Computed values

formula  symmetry  functional  remark  magnetic moment [μB/atom]  experimental value
tetragonal Sr₂Mg₂Rh intermetallic  P4/nmm  DFT-r2SCAN  -  0.00  -
trigonal copper cobalt aluminum oxide Cu₂CoAlO₄  P-3m1  DFT-r2SCAN  -  0.00  -
YCdSn  P4/nmm  DFT-r2SCAN  -  0.00  -
trigonal thallium lead tin telluride TlPbSnTe₃  P3m1  r2SCAN+rVV10  -  0.00  -
tetragonal LiY₂Zn₂ intermetallic  P4/mbm  DFT-r2SCAN  -  0.06  -
tetragonal Li₃Sr₃H₇I₂  P4mm  DFT-PBEsol  -  0.00  -
tetragonal TlBi intermetallic  P4/mmm  r2SCAN+rVV10  -  0.00  -
cubic yttrium rhodium hydride YRhH₃  Pm-3m  DFT-PBEsol  -  0.00  -
Sc5Tl3  I4/mcm  DFT-r2SCAN  -  0.16  -
NaBF4  Pnma  DFT-r2SCAN  -  0.00  -
tetragonal thallium palladium telluride TlPd₂Te₂  I4/mmm  DFT-PBE  -  0.00  -
trigonal nickel hafnium sulfide NiHfS₂  P3m1  r2SCAN+rVV10  -  0.00  -
CNBr  Pmmn  r2SCAN+D4  -  0.00  -
tetragonal KTl₄ intermetallic  I4/mmm  DFT-r2SCAN  -  0.00  -
orthorhombic lithium tantalum nitride LiTa₂N₃  Immm  DFT-r2SCAN  -  0.00  -
monoclinic MgGa₂Ge₂O₈  P2₁/c  DFT-r2SCAN  -  0.00  -
tetragonal thallium lanthanum selenide TlLaSe₄  P4/n  DFT-r2SCAN  -  0.00  -
hexagonal Hf₃Mo₃GeAs₂  P-62m  DFT-PBEsol  -  0.00  -
DyRhBi  F-43m  DFT-PBEsol  4f moments left out  0.00  -
hexagonal actinium copper tin oxide Ac₃CuSnO₇  P6₃  DFT-r2SCAN  -  0.00  -
rhombohedral rubidium lanthanum sulfide RbLaS₂  R-3m  r2SCAN+rVV10  -  0.00  -
LaIr3In2  P6/mmm  DFT-r2SCAN  -  0.00  -
trigonal ordered Cd₀.₅Zn₀.₅O₂H₂  P-3m1  r2SCAN+rVV10  -  0.00  -
orthorhombic lithium nickel oxide LiNi₂O₄  Imma  r2SCAN+U  -  0.14  -
PdAu2O4  P4/m  DFT-PBEsol  -  0.00  -
monoclinic ordered In₂Te₂Se₀.₅S₀.₅  Pc  r2SCAN+rVV10  -  0.00  -
orthorhombic titanium tantalum boride TiTaB  Cmcm  DFT-r2SCAN  -  0.00  -
ilmenite-type NiMnO3  R-3  r2SCAN+U  -  0.20  saturation moment per atom 0.14 μB (ilmenite, approximate, per formula unit)
tetragonal K₂Be(CN₂)₂  I-42d  DFT-r2SCAN  -  0.00  -
orthorhombic ordered CrSeI₀.₅Br₀.₅  Pmmm  r2SCAN+rVV10  -  1.00  -
trigonal lithium aluminum boride LiAl₄B₃  P-3m1  DFT-r2SCAN  -  0.00  -
trigonal germanium dibromide (GeBr₂)  P-3  r2SCAN+rVV10  -  0.00  -